## amorphous-phase InGaZnO4, O atom (bonded to 3 In and 1 Zn; 2.73 Å from the defect) at an O vacancy holding two H (charge +2; as one H on metal and a hydroxyl; the missing O was bonded to 3 In; nearest metals In at 2.0 Å, In at 2.1 Å, In at 2.3 Å, Zn at 3.1 Å and In at 3.2 Å)
r2SCAN results
remark: such values missed their lab check; a learned potential made the glass
¹⁷O quadrupole coupling C_Q (eQV_zz/h): -2.15 MHz
quadrupolar asymmetry: 0.83